Within DFT-r2SCAN, ScCu6In6 [Immm, #71] is found to have a number of electrons in occupied 5p states per In atom of 2.4 and an occupied In 5p band center relative to the Fermi level of -3.64 eV.

BaPdO3 [C2/m] was studied in DFT-r2SCAN, where its electron band mass equals 3.20 m₀.